DFT results

crystal & space group & system & theory & electron affinity (EA) [eV] \\
\hline
Sc2Ge2Se5 & P-3m1 & sheet, 1 layer & HSE & 4.97 \\